Simulation summary

cubic Ti4C3N (Pm-3m) / PBE / lowest ω_opt(Γ) (< 0 if imaginary) 284.7 cm⁻¹